Computed values

With r²SCAN+rVV10 shifted to the HSE06 gap, we obtain for C22H32Cl2Cu2N6O10 in P-1 a refractive index for 589 nm light polarised at an angle of 27° to the a-axis of 1.61, a RI at 589 nm (51° from the c axis) of 1.84 and a RI at 589 nm (vibration direction 44° from b) of 1.94.

Calculations on CsNaZnS₂ in No. 15 with r²SCAN+rVV10 shifted to the HSE06 gap yield a refractive index at 589 nm for light polarized almost perpendicular to the bc plane of 2.06, a refractive index along the b axis at 589 nm of 2.08 and a RI at 589 nm (3° from the c axis) of 2.15.